r2SCAN+rVV10 predicts that a surface Ru atom (bonded to H and 9 Ru, and to Si of the adsorbate; 1.2 Å below the adsorbate-free surface's top heavy atom) beside intact adsorbed SiH3(NEt2) on (2×2)-O/Ru(0001) (0.25 ML, hcp hollow) (θ = 0.99 nm⁻²) (remark: at best metastable, as a reacted form is lower) has a r(Ru-H) of 1.71 Å, a shortest Ru–Ru bond of 2.59 Å, a longest Ru–Ru bond length of 2.72 Å and an interatomic distance of the Ru-Si bond (substrate to adsorbate) of 2.90 Å.